DFT results

Formula; Case; Theory; Remark; Result
amorphous-phase HfO₂, θ(F) = 6.7 nm⁻²; etch step *HfF4 + HCl(g) → *HfF4-Cl + H (on 1 O), where Cl is shared with Hf (HCl splitting its H-Cl bond), initial Hf site coordination: 3 O at 1.96/2.03/2.03 Å + 4 F at 2.16/2.18/2.25/2.43 Å, A_cell = 1.19 nm²; rev-vdW-DF2//r2SCAN+rVV10; "not checked against measurements; a barrierless path may exist; a higher saddle may lie on the way; one patch of a glass that a learned potential made; one site of one small amorphous model; the saddle covers only a later part of the step; the saddle may be that of another motion; the surface is metastable, as it has a lower form"; "barrier height measured from the initial state of the reaction path 0.37 eV; transition state energy with respect to the separated reactants -0.44 eV"
adsorbate-free InAs(110); etch step Br2(g) → Br (on 1 As) + Br (on 1 In) (Br2 breaking its Br-Br bond), 1.57 nm² surface cell; r2SCAN+rVV10; "not checked against measurements; a barrierless path may exist; the saddle may be that of another motion"; "forward barrier from the adsorbed state 0.06 eV; TS energy relative to isolated reactants -0.82 eV; reverse activation energy 1.65 eV"